Computed values

According to r2SCAN meta-GGA, Pr2(I2O6)(IO3)4 (P21/c) has a me* (DOS) of 5.4 mₑ, a conduction band effective density of states Nc at 300 K of 3.2e+20 cm⁻³, a gap to the next-higher conduction band of 0.00 eV, a hole effective mass of 5.8 mₑ, a m*_DOS,h of 5.3 mₑ and an effective density of states at the valence band edge at 300 K of 3.1e+20 cm⁻³.

At the r2SCAN meta-GGA level, La2Ir5Ga4 (Fmmm) shows a density of states at the Fermi energy including spin-orbit interaction of 0.45 per eV per atom.

According to r2SCAN meta-GGA, Ba2Mg3ZnGe4 (P-4m2) has a Ba 5p orbital occupancy per atom of 6.0, a centre of gravity of the occupied Ba 5p states with respect to the Fermi energy of -13.57 eV, a Zn 3d orbital occupancy per atom of 10, a centre of gravity of the occupied Zn 3d states with respect to the Fermi energy of -7.12 eV, a Ge 4s orbital occupancy per atom of 1.7 and a centre of gravity of the occupied Ge 4s states with respect to the Fermi energy of -8.10 eV.

At the r2SCAN meta-GGA level, orthorhombic Ca₂Pd₃Al₉ (Cmcm, #63) shows an enthalpy of formation of -0.7 eV atom⁻¹.

According to r2SCAN meta-GGA, triclinic Ga₄Al₂Sn (P1̄, #2) has a color coordinate L* of 95, a CIELAB a* of 0.00, a b* value of 0.00 and a colour coordinate C* (CIELAB) of 0.00.

At the r2SCAN meta-GGA level, Cs3NaSi4 (Cmcm) shows a mh* (∥ a) of 1.4 mₑ, a m*h,b of 5.9 mₑ and an effective mass of holes in the c direction of 7.2 mₑ.

At the r2SCAN meta-GGA level, Th2CuC2 (I4/mmm) shows a 400–700 nm absorption cross section per volume of a sphere in water in the small-particle limit of 14 μm²/μm³ and a 700–1350 nm absorption cross section per volume of a sphere in water in the small-particle limit of 6.3 μm²/μm³.

At the r2SCAN meta-GGA level, orthorhombic CrNiRh₂ (Pmmm, #47) shows an unscreened Drude ħω_p of 5.10 eV, an unscreened plasma energy (minimum over polarisation directions) of 4.46 eV, an energy of the lowest-lying plasmon of 9.16 eV, a quasi-static Q_LSPR (−ε1/ε2) at 633 nm of 0.52, a solar absorptance αs (opaque) of 27 % and a luminous transmittance T_lum for a 10 nm thin film of 15 %.

At the r²SCAN shifted to the HSE06 gap level, monoclinic TbMoO₄Cl (C2/m, #12) shows an index of refraction along b at a wavelength of 589 nm of 1.91, a refractive index n in the crystallographic c direction at λ = 589 nm of 2.04 and a refractive index n at 589 nm for polarisation normal to (100) of 2.04.

According to r2SCAN meta-GGA, orthorhombic CsVO₃ (Pbcm, #57) has an electron effective mass of 7.20 mₑ.

At the r²SCAN+rVV10 level, rhombohedral MnCr₂GeTe₆ (R3, #146) shows a net magnetization of 0.9 Bohr magnetons per atom.

According to r2SCAN meta-GGA, orthorhombic Sc₄InGaO (Cmcm, #63) has a Sc–O nearest-neighbor distance of 2.13 Å, a Sc–Ga nearest-neighbor distance of 2.91 Å and a Sc–In nearest-neighbor distance of 2.95 Å.

According to r2SCAN meta-GGA, triclinic Pt₆AuB₃ (P1, #1) has a Pt–B nearest-neighbor distance of 2.07 Å and a Pt–Au nearest-neighbor distance of 2.76 Å.

At the HSE06 hybrid DFT level, Ca2CmSbO6 (Pc) shows a calculated bandgap of 5.1 eV.

According to r2SCAN meta-GGA, tetragonal TiMnCu₄In₂ (P4/mmm, #123) has a net magnetization of 0.42 T and a spin polarization at the Fermi level of 22 %.

According to r2SCAN meta-GGA, orthorhombic La₂Zn₂Ga (Cmmm, #65) has an unscreened Drude ħω_p of 3.97 eV, an unscreened plasma energy (minimum over polarisation directions) of 3.44 eV, an energy of the lowest-lying plasmon of 12.41 eV, a quasi-static Q_LSPR (−ε1/ε2) at 633 nm of 0.15, a solar absorptance αs (opaque) of 39 % and a luminous transmittance T_lum for a 10 nm thin film of 23 %.